HfS3 (P2_1/m), +4.5% biaxial strain in the (001) plane, other dimensions held | PBE+D3(BJ) (remark: doubtful) | hole mass (harmonic mean over directions): 0.842 m_e
vacancy-ordered double perovskite Br6Cs2Sn (Fm-3m) | DFT (PBEsol) (remark: without LO-TO splitting) | top optical phonon: 206 cm⁻¹ [experiment: highest zone-centre phonon 222 cm⁻¹ (298 K, nu3 (t1u) mode)]
Ba2BiO6Ta (C2/m), -1% biaxial strain in the (001) plane | PET-OMAD-S (machine-learned potential) | volume: 15.4 Å³ per atom
β-NaS (P6_3/mmc), -0.5% biaxial strain in the (0001) plane | DFT (PBEsol) (remark: doubtful) | static permittivity: 7.8
C5Hf6 (C2/m) | PET-OMAD-S (machine-learned potential) | volume: 13.4 Å³ per atom
MoS8W3 (P-6m2), +1% uniaxial strain along [1-100] | PBE+D3(BJ) (remark: without LO-TO splitting) | top optical phonon: 465 cm⁻¹
HfO8Si2Sn (Pmmm) | DFT (PBE) | density: 6.316 g/cm³ | mean distance to the nearest neighbour: 1.899 Å | lattice constant a: 2.964 Å | lattice constant b: 6.454 Å | lattice constant c: 6.616 Å | mean distance from the Hf site to its 6 nearest neighbours: 2.035 Å
PtNiSi2 (Pmn21), +1.6% biaxial strain in the (100) plane, other dimensions held | revPBE | calculated band gap: 0.00 eV
CoGa (Pm-3m), on the lattice of CoFe | DFT (PBEsol) | density of states within about 0.2 eV of the Fermi level: 0.487 states/eV per atom | mean Fermi velocity: 3.050 10⁵ m/s | largest spin moment on one atom: 0.000 μB
FeIr (R-3m), +3% biaxial strain in the (0001) plane | r2SCAN meta-GGA (remark: doubtful: the average over energy may be far from the value at the Fermi level itself, and can even change the other way) | density of states within about 0.4 eV of the Fermi level: 0.775 states/eV per atom
NaAlSi (P4/nmm), -0.5% biaxial strain in the (110) plane | DFT (PBE) (remark: without LO-TO splitting) | top optical phonon: 396 cm⁻¹
Ni3Cu (I4/mmm) | DFT (PBE) (remark: doubtful) | density of states within about 0.2 eV of the Fermi level: 1.246 states/eV per atom